DFT results

With PBEsol on rescaled r²SCAN geometries, we obtain for the O-S pair (O off-centre on a vacant Ir site and S off-centre on a vacant Ir site) in Ir [Fm-3m, cubic] (108-atom supercell, d(O–S) = 2.73 Å, site separation 2.72 Å, no common host neighbours, O coordinated by 3 Ir, S by 3 Ir) (remark: the same calculation in r2SCAN missed its lab check on indium's pairs in Cu and Ag; may include binding to the vacancies beside the guests) a binding energy E_b (positive values indicate an attractive interaction) of 0.773 eV.
Calculations on an O atom (bonded to 2 Ga and 1 Zn; 3.22 Å from the defect) at an O vacancy holding two H (charge 0; as two H on metals; the missing O was bonded to 2 Ga and 1 Zn; nearest metals Ga at 1.8 Å, Zn at 2.0 Å, Zn at 3.0 Å, Zn at 3.1 Å and Ga at 3.2 Å) in a-GaZnO (Ga:Zn = 1:1) with HSE06 on r²SCAN geometries (remark: such values missed their lab check; a learned potential made the glass; includes a lasting rearrangement of the glass) yield a ¹⁷O C_Q of 4.89 MHz.
Calculations on an ordered monolayer of the carboxylic acid C13H10O2 (R-COOH → RCOO* + ½ H2, R = biphenyl-4-yl) on clean gold (111) surface (packing density 4.58 molecules/nm², 2 per supercell) with rev-vdW-DF2 (remark: this kind of calculation missed its lab check; such changes were mostly too negative; without the herringbone reconstruction) yield a work function shift relative to the uncoated surface of -1.17 eV.
Calculations on a Ge atom (in C8H24GeO2SbSi2; bonded to 2 O and Sb, and to O of the surface) of the adsorbed product of the step O-Ge(OMe)3* + Sb(SiMe3)3 → O-Ge(OMe)2(Sb(SiMe3)2)* + SiMe3(OMe) (earlier: Ge(OMe)4 binds at O-H and loses OMe as MeOH) on low-cristobalite SiO2 (101) facet terminated by single silanols at 4.9/nm² (coverage = 0.61/nm2) with HSE06 ΔSCF on r²SCAN+rVV10 geometries (remark: its lab check passed, but had no case like this; a 3p hole stands in for the 3d one; the product may have lower forms; less sure, as electrons probably drifted into a level that the hole pulls down) yield a binding energy E_b of the germanium 3d5/2 level with respect to the vacuum level of the surface without adsorbates (calibrated to one measured line) of 37.10 eV.
With r²SCAN with semicore states, we obtain for an O atom (bonded to 4 Zn at 1.92 to 2.08 Å) in a-GaZnO (Ga:Zn = 1:5) (pristine, quenched model 5) (remark: such values missed their lab check; a learned potential made the glass) a ¹⁷O C_Q of 2.30 MHz.
Calculations on a Cl atom (bonded to Mo) of intact adsorbed MoCl5 on bare Al(111) surface (coverage = 0.91/nm2) with r²SCAN ΔSCF on r²SCAN+rVV10 geometries (remark: not checked against measurements; may be in another magnetic state) yield a Cl 2p3/2 BE shift, initial-state part (adsorbate-free surface WF added, reference: Cl bonded to H in gas-phase HCl) of -1.69 eV.
With rev-vdW-DF2, we obtain for the reaction CO2* → CO* + O* on Si-terminated Mo3Si(110) precovered with 3.0 CO per nm² (1.35 nm² cell) (remark: not checked against measurements) a surface reaction energy ΔE, each adsorbate in its own cell of -1.08 eV.
Calculations on the (C_O + Y_Hf) complex in monoclinic HfO2 [P2_1/c, monoclinic] (charge 0, spin 1/2, on the O site with 3 Hf at a mean 2.08 Å, about C1 symmetry, nucleus: O with 3 Hf at 2.04 to 2.13 Å, 2.71 Å from the atom with the most spin) with PBEsol on HSE06 geometries yield a ¹⁷O hyperfine coupling (A_xx + A_yy + A_zz)/3 of -7.57 MHz, a ¹⁷O anisotropic HFCC A_aniso (A∥ = A_iso + 2A_aniso) of -4.66 MHz and a Voronoi spin population of the atom of 0.038 electrons.